{"formula": "Mo2InGaO8", "sg": "Imm2", "xc": "PET-OMat-S (machine-learned potential)", "average volume per atom [Å³ per atom]": 12}
{"formula": "RhFeNi2O6", "sg": "R3", "case": "R3 order with 75% unlike pairs", "xc": "PBEsol", "remark": "doubtful: two programs disagree under PBEsol", "electronic DOS in a window of about ±0.4 eV centered on the Fermi energy [states/eV per atom]": 0.667, "maximum local spin moment [μB]": 1.638, "energy difference ΔE with respect to the R3 arrangement having 100% dissimilar-atom pairs [meV/atom]": 4.564}
{"formula": "LiAgHgSnS3Te", "sg": "Cm", "xc": "PET-OMat-S (machine-learned potential)", "average volume per atom [Å³ per atom]": 27}
{"formula": "Cr2TaZrC4", "sg": "P2/m", "case": "using the Cr2TaNbC4 cell parameters", "xc": "r²SCAN", "electronic DOS in a window of about ±0.2 eV centered on the Fermi energy [states/eV per atom]": 0.348, "spin polarization around the Fermi energy [%]": 53.33, "polycrystalline shear modulus in the Voigt-Reuss-Hill approximation [GPa]": 197.5, "isotropic Young's modulus in the Voigt–Reuss–Hill (VRH) scheme [GPa]": 482.5, "maximum local spin moment [μB]": 2.217, "νH": 0.221}